Computed values

orthorhombic BiHfTaO6 (Pna2_1, no. 33) / DD-r²SCANH with spin-orbit coupling / theoretical band gap 4.8 eV
tetragonal TlCu4S3 (P4/mmm, no. 123) / r²SCAN / density 6.58 g/cm³ / energy above competing phases 2 meV/atom / cohesive energy 3.62 eV/atom / states at Fermi level 0.45 per eV per atom